Computed values

r²SCAN gives V4Cr3Fe (C2) a V/N of 12.0 Å³/atom.